r2SCAN+rVV10 with HSE06 band edges predicts that the point defect V_H in C20H10BF2N3S4 (#2) (2i site at (0.34, 0.01, 0.49)) has an unpaired electron number in the q = 0 state of 1 and an unpaired electron number in the q = -1 state of 0.00.
r2SCAN with HSE06 band edges gives Sn on Bi's site in ErBi2O4Cl (P4/mmm) an unpaired electron number in the q = +1 state of 0.00, an unpaired electron number in the q = 0 state of 1 and an unpaired electron number in the q = -1 state of 0.00.
r2SCAN with HSE06 band edges gives the point defect Ba_Fr in Fr3Lu(PO4)2 (#164) (Wyckoff position 2d (1/3, 2/3, 0.23)) (remark: further charges may be stable) an unpaired electron number in the q = +1 state of 0.00 and an unpaired electron number in the q = 0 state of 1.
r2SCAN with HSE06 band edges gives Rh on In's site in ZnInGaO4 (R3m) an unpaired electron number in the q = +2 state of 2, an unpaired electron number in the q = +1 state of 1 and an unpaired electron number in the q = 0 state of 0.00.
r2SCAN with HSE06 band edges gives the point defect N_Se in Cu2CdSiTeSe3 (#8) (site 2a: 0.89 0 0.74) an unpaired electron number in the q = 0 state of 1 and an unpaired electron number in the q = -1 state of 0.00.
r2SCAN with HSE06 band edges predicts that the point defect N_i in GaAl3N4 (#6) has an unpaired electron number in the q = +2 state of 1, an unpaired electron number in the q = +1 state of 2, an unpaired electron number in the q = 0 state of 1 and an unpaired electron number in the q = -1 state of 0.00.
r2SCAN with HSE06 band edges predicts that the point defect Fe_Hf in Cu2HfSe3 (#12) (remark: further charges may be stable) has an unpaired electron number in the q = -1 state of 5.
r2SCAN with HSE06 band edges predicts that the point defect V_Si in Ag2BeSiSe4 (#82) has an unpaired electron number in the q = +2 state of 0.00, an unpaired electron number in the q = +1 state of 1, an unpaired electron number in the q = 0 state of 0.00, an unpaired electron number in the q = -1 state of 1, an unpaired electron number in the q = -2 state of 0.00 and an unpaired electron number in the q = -3 state of 1.
r2SCAN with HSE06 band edges gives the point defect Sb_Sn in Be2SnSiAs4 (#82) an unpaired electron number in the q = +1 state of 0.00 and an unpaired electron number in the q = 0 state of 1.
r2SCAN+rVV10 with HSE06 band edges gives the point defect S_i in Cd2SeS (#156) an unpaired electron number in the q = +1 state of 1 and an unpaired electron number in the q = 0 state of 0.00.
r2SCAN with HSE06 band edges predicts that the point defect Al_Ge in BaGeTeO6 (#149) (remark: further charges may be stable) has an unpaired electron number in the q = 0 state of 1 and an unpaired electron number in the q = -1 state of 0.00.
r2SCAN with HSE06 band edges predicts that the point defect P_i in RbNaZn2P2 (#164) (remark: further charges may be stable) has an unpaired electron number in the q = 0 state of 1 and an unpaired electron number in the q = -1 state of 0.00.
r2SCAN with HSE06 band edges gives F on O's site in brannerite-type CdV2O6 (C2/m) (site 4i at 0.33 0 0.87) (remark: further charges may be stable) an unpaired electron number in the q = +1 state of 0.00 and an unpaired electron number in the q = 0 state of 1.
r2SCAN+rVV10 with HSE06 band edges gives the point defect Mn_Nb in K3NbSe4 (#62) (remark: further charges may be stable) an unpaired electron number in the q = 0 state of 2, an unpaired electron number in the q = -1 state of 3 and an unpaired electron number in the q = -2 state of 4.
r2SCAN with HSE06 band edges predicts that the point defect Ca_i in two-layer pseudowollastonite (CaSiO3) has an unpaired electron number in the q = +2 state of 0.00, an unpaired electron number in the q = +1 state of 1 and an unpaired electron number in the q = 0 state of 0.00.
r2SCAN+rVV10 with HSE06 band edges gives the point defect Fe_Mg in Mg2HgZnSe4 (#121) an unpaired electron number in the q = +1 state of 5 and an unpaired electron number in the q = 0 state of 4.
r2SCAN with HSE06 band edges predicts that vanadium incorporated on the Al sublattice in Ca3Al2As4 (#15) has an unpaired electron number in the q = +1 state of 1, an unpaired electron number in the q = 0 state of 2, an unpaired electron number in the q = -1 state of 3 and an unpaired electron number in the q = -2 state of 4.
r2SCAN with HSE06 band edges gives La on Ba's site in Ba3Ti2O7 (Fmm2) (site 4a at 0 0 0) (remark: further charges may be stable) an unpaired electron number in the q = +1 state of 0.00 and an unpaired electron number in the q = 0 state of 1.
r2SCAN with HSE06 band edges predicts that B on Si's site in beta-Si3N4 (P63/m) has an unpaired electron number in the q = 0 state of 1 and an unpaired electron number in the q = -1 state of 0.00.
r2SCAN with HSE06 band edges gives interstitial Al in InAl7N8 (Cm) an unpaired electron number in the q = +3 state of 0.00, an unpaired electron number in the q = +2 state of 1 and an unpaired electron number in the q = +1 state of 0.00.
r2SCAN with HSE06 band edges gives the point defect N_Se in BaAgSeF (#129) an unpaired electron number in the q = +1 state of 2, an unpaired electron number in the q = 0 state of 1 and an unpaired electron number in the q = -1 state of 0.00.
r2SCAN with HSE06 band edges predicts that interstitial Ti in SrTiO3 (Imma) (remark: further charges may be stable; By its imaginary polar vibration the perfect crystal would distort at 0 K, and these numbers are for the undistorted form) has an unpaired electron number in the q = +4 state of 0.00 and an unpaired electron number in the q = +3 state of 1.
r2SCAN with HSE06 band edges gives the point defect Sn_Bi in LaBiO4 (#15) (remark: further charges may be stable) an unpaired electron number in the q = +3 state of 0.00, an unpaired electron number in the q = 0 state of 1 and an unpaired electron number in the q = -1 state of 0.00.
r2SCAN with HSE06 band edges gives N on S's site in AgGaSiS4 (I-4) (remark: further charges may be stable) an unpaired electron number in the q = 0 state of 1 and an unpaired electron number in the q = -1 state of 0.00.
r2SCAN+rVV10 with HSE06 band edges gives the point defect Cu_i in sulvanite Cu3NbTe4 (#215) an unpaired electron number in the q = +1 state of 0.00 and an unpaired electron number in the q = 0 state of 1.
r2SCAN with HSE06 band edges predicts that the point defect Be_B in RbZn2(BO3)Cl2 (#155) (remark: further charges may be stable) has an unpaired electron number in the q = 0 state of 1 and an unpaired electron number in the q = -1 state of 0.00.
r2SCAN with HSE06 band edges predicts that the point defect Cr_Sc in ScAlCO (#186) (remark: further charges may be stable) has an unpaired electron number in the q = 0 state of 3.
r2SCAN with HSE06 band edges gives the point defect V_O in SrTiSiO5 (#15) (8f site, fractional coordinates 0.19, 0.43, 0.9) (remark: further charges may be stable) an unpaired electron number in the q = +2 state of 0.00 and an unpaired electron number in the q = +1 state of 1.
r2SCAN with HSE06 band edges gives the point defect F_O in orthorhombic CaZrO3 (#62) (Wyckoff 8d, x = 0.2, y = 0.56, z = 0.7) (remark: further charges may be stable) an unpaired electron number in the q = +1 state of 0.00 and an unpaired electron number in the q = 0 state of 1.
r2SCAN+rVV10 with HSE06 band edges predicts that the point defect V_In in AgIn5Se8 (#111) (Wyck. 1b, frac. coords. 0.5 0.5 0.5) (remark: further charges may be stable) has an unpaired electron number in the q = -1 state of 0.00, an unpaired electron number in the q = -2 state of 1 and an unpaired electron number in the q = -3 state of 0.00.
r2SCAN with HSE06 band edges gives the point defect W_Sb in Ba4Sb6O19 (#197) (remark: further charges may be stable) an unpaired electron number in the q = +1 state of 0.00 and an unpaired electron number in the q = 0 state of 1.
r2SCAN with HSE06 band edges predicts that W vacancy in Zn3WN4 (Pmn21) (remark: further charges may be stable) has an unpaired electron number in the q = +4 state of 0.00, an unpaired electron number in the q = +2 state of 0.00, an unpaired electron number in the q = 0 state of 0.00, an unpaired electron number in the q = -1 state of 1, an unpaired electron number in the q = -2 state of 0.00 and an unpaired electron number in the q = -3 state of 1.